First-principles data

compound; symmetry; method; volume [Å³ per atom]
La12Lu3Ni2; I4/mmm; r2SCAN; 32.9